DFT results

Within optB88-vdW//rev-vdW-DF2, the dissociation of adsorbed MoO2(NH2) into adsorbed MoO(NH2) and O on Mo/N-terminated β-Mo2N(001) (remark: this method puts whole depositions too far uphill) is found to have a reaction energy for separately adsorbed reactants and products of 0.33 eV.
Within PBE0-D3(BJ)//ωB97X-D3(BJ), the gas-phase dissociative electron attachment e⁻ + c-C3F6O → C2F3O⁻ (SMILES F[C]1OC1(F)F) + CF3 (parent molecule: hexafluoropropylene oxide) (remark: not checked against measurements) is found to have a thermochemical threshold at 0 K of 1.86 eV.
Within PBEsol ΔSCF on HSE06 geometries, a Si atom (bonded to 3 O at 1.61 to 1.72 Å and 1 N at 1.62 Å; 0.6 Å into the amorphous Si3N4 from the interface) in a stack of amorphous Al2O3 on amorphous Si3N4 (remark: atoms' shifts narrowly missed their lab check; one small model of the interface; the frozen core made Si's shifts 12% too large in test molecules) is found to have a silicon 2p binding energy minus its average over the interior of the amorphous Si3N4 layer of 1.87 eV, an initial-state shift ΔEB of the Si 2p level relative to its mean in the interior of the amorphous Si3N4 of 1.48 eV and an electronic relaxation contribution to the Si 2p BE shift from the average over interior silicon atoms of the amorphous Si3N4 of 0.39 eV.
Within DFT-r2SCAN, an O atom (bonded to 1 In and 3 Zn; 3.58 Å from the defect) at interstitial H (charge -1; as H on metal; nearest metals Zn at 1.7 Å, Zn at 1.7 Å, Zn at 2.6 Å, In at 3.0 Å and Zn at 3.1 Å) in amorphous In-Zn-O with In:Zn = 1:3 (remark: not checked against measurements; a learned potential made the glass; usually not the lowest form at this charge; includes a lasting rearrangement of the glass; without the cell's charged background, about 0.2 eV higher per unit of positive charge; with the core hole its sign may differ) is found to have a ΔEB(O 1s, initial state) with respect to the pristine-film O average of 0.46 eV and a change in the atom's initial-state O 1s binding energy on introducing the defect of 0.16 eV.
Within DFT-r2SCAN, an added Sn atom in organosilicate glass (SiCOH), methyl-to-silicon ratio 2:3 (charge state q = +1, lowest-energy site per supercell, averaged over supercells) (remark: the glass is a bond-switching model) is found to have a Bader effective charge of Sn, positive for electron loss of 0.87 e and a spin moment of the whole cell (N↑ − N↓) of 1 μB.
Within scalar-relativistic ωB97M-V, a single gas-phase pair of neutral C and Co atoms (lowest potential curve found, separated-atom asymptote set to zero) (remark: not checked against measurements) is found to have an interaction energy at a separation of 0.8 Å of 48.03 eV, an interaction energy at a separation of 0.9 Å of 24.92 eV, an interaction energy at a separation of 1 Å of 12.21 eV, an interaction energy at a separation of 1.1 Å of 4.973 eV, an interaction energy at a separation of 1.2 Å of 0.863 eV and an interaction energy at a separation of 1.3 Å of -1.317 eV.
a single Cu impurity in porous organosilicate glass (SiCOH) with methyl groups numbering two-thirds of the Si atoms (Fermi energy at midgap) was studied in DD-PBE0 on r2SCAN geometries (remark: not checked against measurements; the glass is a bond-switching model), where its most stable charge state equals 1 e.
Ir_5 adsorbed on TMS-functionalized α-cristobalite SiO2(101) (2.4 O-TMS and 2.4 OH groups per nm²) was studied in r2SCAN+rVV10 (remark: this method missed its lab check; reactions weren't searched for, so a lower one may exist), where its energy of the surface-bond-breaking configuration relative to the lowest-energy intact configuration equals -1.50 eV.